{"formula": "ScZnIn", "sg": "P63mc", "xc": "DFT (r2SCAN)", "magnetic moment [μB per atom]": 0.00}
{"formula": "Sr2Fe3O3Se2", "sg": "Pbam", "xc": "DFT (r2SCAN)", "magnetic moment [μB per atom]": 0.00}
{"formula": "HgIn4As4Se", "sg": "R3m", "xc": "r2SCAN+rVV10", "magnetic moment [μB per atom]": 0.00}
{"formula": "BaIn2As2", "sg": "#194", "xc": "r2SCAN+rVV10", "magnetic moment [μB per atom]": 0.00}
{"formula": "Y3IrAl3Ge2", "sg": "#189", "xc": "DFT (r2SCAN)", "magnetic moment [μB per atom]": 0.00}
{"formula": "Ba6CeO8", "sg": "Fm-3m", "xc": "hybrid DFT (HSE06)", "magnetic moment [μB per atom]": 0.00}
{"formula": "YNi5", "sg": "#191", "xc": "DFT (r2SCAN)", "magnetic moment [μB per atom]": 0.32}
{"formula": "SrAu2S2", "sg": "I41/amd", "xc": "HSEsol", "magnetic moment [μB per atom]": 0.00}